Computed values

An O atom (bonded to 1 In, 1 Ga and 1 Zn; 3.76 Å from the defect) at interstitial H (charge -1; as a hydroxyl; nearest metals Ga at 2.4 Å, Zn at 2.5 Å, In at 2.6 Å, Zn at 2.7 Å and Ga at 3.1 Å) in amorphous In-Ga-Zn oxide (In:Ga:Zn = 2:1:1) was studied in r²SCAN (remark: not checked against measurements; a learned potential made the glass; metals trap two of the electrons, and in HSE06 such forms are almost never as stable as charge +1; includes a lasting rearrangement of the glass; without the cell's charged background, about 0.2 eV higher per unit of positive charge; with the core hole its sign may differ), where its O 1s binding energy shift in the initial-state approximation, relative to the O mean in the pristine film equals 0.05 eV and its ΔE_B(O 1s, initial state) with respect to the same site in the defect-free cell equals 0.03 eV.
Within r²SCAN, an O atom (bonded to 2 In, 1 Ga and 1 Zn; 3.39 Å from the defect) at interstitial H (charge -1; as a hydroxyl; nearest metals Zn at 2.5 Å, Ga at 2.6 Å, Ga at 2.6 Å, Zn at 2.7 Å and In at 3.0 Å) in InGaZnO4 in the amorphous phase (remark: not checked against measurements; a learned potential made the glass; it may ionize in a larger cell; metals trap two of the electrons, and in HSE06 such forms are almost never as stable as charge +1; includes a lasting rearrangement of the glass; without the cell's charged background, about 0.2 eV higher per unit of positive charge; with the core hole its sign may differ) is found to have an O 1s binding energy shift in the initial-state approximation, relative to the O mean in the pristine film of 0.25 eV and a ΔE_B(O 1s, initial state) with respect to the same site in the defect-free cell of 0.05 eV.